Calculated properties

sublimation In2(CH2SiMe3)4(dmae)2(s) → In2(CH2SiMe3)4(dmae)2(g) (CH2SiMe3 has SMILES C[Si](C)(C)[CH2-]), molecular crystal, space group C2/c, Z = 2 in the primitive cell
functional: r²SCAN+rVV10//rev-vdW-DF2
remark: the same calculation in rev-vdW-DF2 missed its lab check on differences between like compounds
static sublimation energy (no vibrations): 167.2 kJ/mol
sublimation enthalpy at 298 K (estimated as the static energy minus 2RT): 162.2 kJ/mol

solid Ti(C9H19O4Si2)2(OSiMe3)2 (C9H19O4Si2 has SMILES C[Si](C)(C)OC(=O)C=C([O-])O[Si](C)(C)C), molecular solid, space group: C2/c, formula units per primitive cell: 2, packing: hypothetical, from the Zr analog
functional: r²SCAN+rVV10//rev-vdW-DF2
remark: the same calculation in rev-vdW-DF2 missed its lab check on differences between like compounds
static sublimation energy (no vibrations): 135.1 kJ/mol
sublimation enthalpy at 298 K: 131.0 kJ/mol